Computed values

| Crystal | Space group | Case | Theory | Remark | Result | lab value |
|---|---|---|---|---|---|---|
| α-cristobalite SiO₂ (101), 4.9 OCH₃ nm⁻² | - | one impact of a neutral 25 eV Ar atom, θ_i = 0°, aimed at a spot 0.1 Å from the highest-lying Si atom, trajectory line 1.24 Å from H lying 1.9 Å above the top and 1.33 Å from C lying 0.8 Å above the top, T = 0 K, depth counted down from the host's highest atom, negative above it | r²SCAN molecular dynamics | the total energy wasn't well conserved; one trajectory, not a mean | gain in potential energy (at 42.2 fs) 5.10 eV; gain in potential energy (at 72.1 fs) 11.26 eV; gain in potential energy (at 111.7 fs) 11.96 eV; gain in potential energy (at 189.6 fs) 9.25 eV; gain in potential energy (at 250 fs) 7.99 eV; gain in potential energy (at 290.1 fs) 6.37 eV | - |
| ordered Hf₀.₅Zr₀.₅O₂ | No. 7 | (Sr_Hf–N_O) defect complex, polar orthorhombic phase, Hf and Zr in alternate (001) planes, charge +2, spin 1/2, on the O site with 2 Hf and 1 Zr at a mean 2.11 Å, about C1 symmetry, nucleus: N with 2 O at 1.32 to 1.35 Å, 1 Zr at 2.23 Å, 1 Sr at 2.53 Å and 1 Hf at 2.65 Å, part of the defect and with the most spin | HSE | - | principal ¹⁴N hyperfine value (smallest in size) -0.57 MHz; principal ¹⁴N hyperfine value (middle in size) 1.02 MHz; principal ¹⁴N hyperfine value (largest in size) 106 MHz; core-polarization part of the isotropic ¹⁴N hyperfine coupling -34.5 MHz | - |
| Al3 Ni2 | No. 164 | - | RPBE on r²SCAN geometries | - | energy of formation -0.60 eV per atom | formation enthalpy -282.42 kJ/mol (298 K) |
| the gas-phase oxidative addition MoI4 + CH3OH → MoH(CH3O)I4 | - | - | ωB97M-V//ωB97X-D3(BJ) | this method missed its lab check on activation energies; spin-contaminated | activation enthalpy at 298 K (from separated reactants, singlet path) 201.1 kJ/mol | - |
| amorphous indium gallium zinc oxide with an atomic ratio of In:Ga:Zn = 2:3:1 | - | metal with the most spin at an O vacancy (charge +1) | HSE06 on r²SCAN geometries | not checked against measurements; a learned potential made the glass; this method's Ga and In couplings were 30 to 70% too small in two measured radicals; the isotropic part lacks core polarization; such forms are almost never the stable ones; some sites may ionize in a larger cell | isotropic ⁶⁹Ga hyperfine coupling (mean over 18 sites where that is Ga) 1866 MHz; isotropic ⁶⁹Ga hyperfine coupling (lowest of 18 sites where that is Ga) 818 MHz | - |
| V_O+H complex in a-InScO with In:Sc = 5:1 | - | Fermi level at the conduction-band minimum, relative to ½O₂ and ½H₂ | DD-PBE0 | a learned potential made the glass; not checked against measurements | standard deviation over sites of the formation energy (charge +1) 0.25 eV | - |
| Ru(0001), with a full layer of H in fcc hollows | - | C atom (in a molecule with no bond to the surface; bonded to 3 H and C; one of 2 alike) of intact adsorbed Ru(EtCp)2, coverage 0.99 per nm² | RPBE ΔSCF on r²SCAN+rVV10 geometries | not checked against measurements | core-level C 1s binding-energy shift (relative to C bonded to 3 H and C in gaseous Ru(EtCp)2, after adding the adsorbate-free surface's work function) -1.12 eV | - |
| S-covered Al(100) at a coverage of 6.3 S atoms/nm², starting from the clean surface | - | A = 1.27 nm² per surface cell | r²SCAN+rVV10 | a rebuilt layer, which a real surface needn't reach | mean Bader charge (added S bonded to 3 Al) -1.60 e; mean S-Al bond length (added S bonded to 3 Al) 2.325 Å | - |
| cubic indium sesquioxide | - | (Zn_In–Hf_In) defect complex, charge +1, spin 1/2, on the In site with 6 O at a mean 2.19 Å and the In site with 6 O at a mean 2.19 Å, about C1 symmetry, nucleus: Zn with 6 O at 2.06 to 2.31 Å, part of the defect, 2.08 Å from the atom with the most spin | DD-PBE0 on HSE06 geometries | a lower, rearranged state exists; the isotropic part lacks core polarization | isotropic ⁶⁷Zn hyperfine coupling a -54.3 MHz; axial ⁶⁷Zn hyperfine coupling b (A∥ = a + 2b) -3.84 MHz | - |
| a-Si₃N₄ surface at coverages of 4.3 nm⁻² for NH₂ and 4.3 nm⁻² for NH | - | etch step (*N)SiF3 + HF(g) + HF(g) → *NH + HF(g) + SiF4(g) (HF breaking the last Si-N back bond, with a second HF as the proton's relay; once the site has reacted with 2 HF; the site also has a dative bond to *NH2), target Si starting with three Si–F bonds (1.61, 1.61, 1.63 Å) and two Si–N bonds (1.73, 2.15 Å), 1.73 Å bond severed, in-plane cell area 1.16 nm² | r²SCAN+rVV10 | this method missed its lab check on barriers; a barrierless path may exist; a higher saddle may lie on the way; its edge-sharing tetrahedra may be unusually reactive; one patch of a glass that a learned potential made; one site of one small amorphous model; the relay never takes the proton; the saddle covers only part of the step; the surface is metastable, as it has a lower form | activation barrier (from the adsorbed state) 1.39 eV; transition-state energy (relative to the separated reactants) -0.10 eV; reverse barrier (from an intermediate) 1.73 eV | - |
| hydrolytic Si–N scission mediated by aqueous NH₃ in a Si(NH₂)(OH)₂-N(SiH₃)₂ cluster representing silicon nitride | - | with 3 extra explicit water molecules and 1 M etchant, via an associative route | ωB97M-V/SMD//B3LYP-D4 | this method missed its lab check | Gibbs energy of the product complex relative to the separated reactants (25 °C) -28.3 kJ/mol | - |
| hafnium dioxide (HfO₂) | No. 29 | (Sr_Hf–Sr_Hf) defect complex, charge 0, spin 1, about C1 symmetry, nucleus: O with 3 Hf at 2.12 to 2.22 Å and 1 O at 2.23 Å, 5.15 Å from the atom with the most spin | HSE | the electron may be partly the host's own | principal ¹⁷O hyperfine value (smallest in size) 6.30 MHz; principal ¹⁷O hyperfine value (middle in size) 6.87 MHz; principal ¹⁷O hyperfine value (largest in size) -104 MHz; core-polarization part of the isotropic ¹⁷O hyperfine coupling 31.7 MHz | - |
| extra Rh atom in low-density amorphous SiO₂ | - | in charge state +1, E_F = (E_VBM + E_CBM)/2, averaged over the most favourable site per cell | PBEsol on r²SCAN geometries | not checked against measurements; the glass is a bond-switching model | solution energy (against bulk Rh) 4.77 eV; solution energy (against a free Rh atom) -1.90 eV | - |
| purple gold (AuAl₂) | No. 225 | isolated [110] nanowire with a diameter of 1.07 nm, made, 21 atoms per unit cell, composition Al₁₄Au₇ | r²SCAN | - | share of the bulk's bonds lost in the ideal cut (bonds of up to 3.12 Å) 26 %; share of undercoordinated atoms in the ideal cut 76 % | - |
| hydroxylated α-Al₂O₃(0001) slab carrying 15.3 bridging OH groups per square nanometre | - | reaction OH* + N2H4 → NHNH2* + H2O (surface group's replacement), lateral cell size 1.37 nm² | RPBE//r²SCAN+rVV10 | not checked against measurements | adsorption energy before reaction (negative if bound) -0.19 eV; reaction energy (from the separated reactants to the separated products, at the best site found) 1.03 eV | - |
| Al-on-In substitutional defect near the amorphous Al₂O₃/amorphous In₃GaZn₂O₈ heterointerface | - | a-In₃GaZn₂O₈ side, 6.6 Å from interface 1, site with 6 O nearest neighbors | r²SCAN | one site in one model; shallow levels aren't counted | stable charge across the gap of amorphous In3GaZn2O8 0.00 e | - |
| rhombohedral yttrium oxide fluoride | - | point defect Br_O, chemical potentials referenced to the elemental phases | rev-vdW-DF2 with HSE06 band edges | not converged with the cell's size; not checked against measurements | formation energy with Fermi level in mid gap 5.44 eV; most stable charge with Fermi level in mid gap 1 e | - |
| clean AlN(101̄0) surface | - | Sn atom (in C4H12N2Sn; bonded to 2 N, and to N of the surface) of reacted Sn(NMe2)4 (split into C4H12N2Sn (on Al and N), C2H6N (on Al and N) and C2H6N (on Al)), adsorption density 0.59 nm⁻² | r²SCAN ΔSCF on r²SCAN+rVV10 geometries | its lab check passed, but had no case like this; its calibration, in a metal, may not carry over; other products may be lower | core-level Sn 3d5/2 binding energy (from the vacuum level of the adsorbate-free surface, calibrated to one measured line) 490.17 eV | - |
| one N atom on free-standing monolayer 1H-WS₂ with a double S vacancy spanning both faces at minimum separation | - | - | rev-vdW-DF2 on r²SCAN+rVV10 geometries | r2SCAN+rVV10 missed the one such barrier measured; bonds of the sheet break open; only between two bound sites, not for getting free; leaving the opening costs more; partly strain, at r2SCAN+rVV10's lattice constant | barrier to pass through the sheet from where it lands 0.37 eV | - |
| a-Si:H (10% H, H₁₂Si₁₀₈ cell) | - | reaction Si-Si + HCl → Si-Cl + H-Si of one molecule with one Si-Si bond, one 2.29 Å Si–Si′ bond selected for low TS energy, attacked Si with 4 Si nearest neighbors, leaving Si′ with 4, ∠Si–Si′–Si = 62°, 111°, 138° from this bond | PBE0-D3(BJ) on r²SCAN+rVV10 geometries | the same calculation in r2SCAN+rVV10 missed its lab check on reaction energies; a learned potential made the glass; other bonds change too; some cells of the glass have a lower form; the attacked bond doesn't fully break | reaction energy (from the free gas and the empty glass, negative if favourable) -1.08 eV | - |
| clean (101̄0) surface of wurtzite ZnO | - | Br atom (bonded to 2 Zn of the surface) of reacted HBr (split into Br (on Zn) and H (on O)), adsorption density 0.75 nm⁻² | HSE06 ΔSCF on r²SCAN+rVV10 geometries | not checked against measurements; other products may be lower | core-level Br 3d5/2 binding-energy shift (relative to Br bonded to H in gaseous HBr) -3.21 eV | - |
| gaseous Hf(vinyl)(NMe2)3 | - | name: tris(dimethylamido)(vinyl)hafnium | r²SCAN-D4//ωB97X-D3(BJ) | not checked against measurements | vertical ionization energy 7.10 eV; adiabatic ionization energy 6.78 eV | - |
| bare rutile SnO2(110) | - | ordered monolayer of the thiol C11H25NS (R-SH → RS* + H*, R = 11-aminoundecyl, H* on a surface anion), 3.11 molecules per nm², 2 per cell | optB88-vdW on rev-vdW-DF2 geometries | this kind of calculation missed its lab check; sensitive to the slab's thickness; such changes were mostly too negative | change in work function on coating (the step in the vacuum level, with no band bending) -1.22 eV | - |
| gaseous Mn(SiH3)(CO)5 | - | name: pentacarbonyl(silyl)manganese | ωB97X-D3(BJ) | - | largest C-Mn-Si angle 179 degrees | - |